First-principles data

## Sr3TaO6 (space group P21/c)
r²SCAN results
elastic constant C44: 51.0 GPa
elastic constant C55: 41.9 GPa
elastic constant C66: 48.5 GPa
elastic constant C15: 6.9 GPa
elastic constant C25: -16.1 GPa
elastic constant C35: 13.8 GPa

## CaAg2In2 (space group C2/m)
r²SCAN results
Ag 4d PDOS per atom integrated over occupied states: 9.8
centroid of the occupied Ag 4d PDOS (E_F = 0): -5.24 eV
In 5s PDOS per atom integrated over occupied states: 1.3
centroid of the occupied In 5s PDOS (E_F = 0): -5.61 eV
In 5p PDOS per atom integrated over occupied states: 2.6
centroid of the occupied In 5p PDOS (E_F = 0): -2.51 eV

## Sr2Pd4SnGe3 (space group P-4m2)
r²SCAN results
real part of the dielectric constant at a wavelength of 633 nm: -11
ε″(633 nm): 11

## Ti3Mn2Co (space group P4/mmm)
r²SCAN results
DOS at E_F: 0.58 per eV per atom

## NaTiBr4 (space group P2/m)
r2SCAN+U+rVV10 results
zz component of the Na electric-field-gradient tensor in its principal axis system: -0.38 ×10²¹ V/m²
sodium electric field gradient (EFG) asymmetry parameter: 0.43
size of the Na NMR quadrupolar coupling C_Q: 0.957 MHz
highest Na NQR frequency: 0.493 MHz
zz component of the Ti electric-field-gradient tensor in its principal axis system: 5.00 ×10²¹ V/m²
titanium electric field gradient (EFG) asymmetry parameter: 0.09

## ScInAl2 (space group P4/mmm)
r²SCAN results
absorption cross section per unit volume of a small sphere in water from 400 to 700 nm: 10 μm²/μm³
absorption cross section per unit volume of a small sphere in water from 700 to 1350 nm: 4.4 μm²/μm³

## Ca2CuIrO6 (space group P-1)
r2SCAN+U results
absolute local spin moment on Cu including SOC: 0.65 Bohr magnetons
absolute local spin moment on Ir including SOC: 1.02 Bohr magnetons

## Ca5AgAu2 (space group I4/mcm)
r²SCAN results
CIE 1976 lightness: 89
a* (CIELAB colour): -1
b*: 3
CIE 1976 a,b chroma: 3